formula; case; theory; remark; result
gallium dangling bond back-bonded to three nitrogen atoms near the interface of SiO₂ on polar Al₀.₂₅Ga₀.₇₅N faces; 0.6 Å into the Al0.25Ga0.75N from interface 1, the metal face, (0001), of Al0.25Ga0.75N against SiO2, total charge +1, reaction: Ga-H + H on an anion → bare Ga + H2; r2SCAN; "one path at one site in one model; not checked against measurements"; "energy of the transition state measured from the separated neutral dangling bond, H₂ gas molecule and hole at the top of the Al₀.₂₅Ga₀.₇₅N valence band -2.13 eV; final-state energy minus the summed energies of the lone neutral dangling bond, gas-phase H₂ and a hole at the Al₀.₂₅Ga₀.₇₅N valence band edge -2.34 eV"
silicon dangling bond back-bonded to three nitrogen atoms near the interface of Si₃N₄ on polar Al₀.₂₅Ga₀.₇₅N faces; 5.1 Å into the amorphous Si3N4 from interface 2, the N face, (000-1), of Al0.25Ga0.75N against Si3N4, total charge +1, reaction: Si-H + H on an anion → bare Si + H2; HSE06; "one path at one site in one model; the H2 is bound to the site; not checked against measurements"; "energy of the transition state measured from the separated neutral dangling bond, H₂ gas molecule and hole at the top of the Al₀.₂₅Ga₀.₇₅N valence band -1.54 eV; final-state energy minus the summed energies of the lone neutral dangling bond, gas-phase H₂ and a hole at the Al₀.₂₅Ga₀.₇₅N valence band edge -2.12 eV"
N dangling bond (backed by three Ga) near the interface of Al₂O₃ on Al₀.₂₅Ga₀.₇₅N(0001); 1.0 Å into the Al0.25Ga0.75N from interface 2, the N face, (000-1), of Al0.25Ga0.75N against Al2O3, total charge +1, reaction: among the atoms of N-H + H on an anion, a step that breaks N-H and O-H and forms N-H and O-H; HSE06; "one path at one site in one model; a more direct path may be much lower; a higher saddle may be missing; more than one step, with one saddle converged; not checked against measurements"; energy of the transition state measured from the separated neutral dangling bond, H₂ gas molecule and hole at the top of the Al₀.₂₅Ga₀.₇₅N valence band -1.94 eV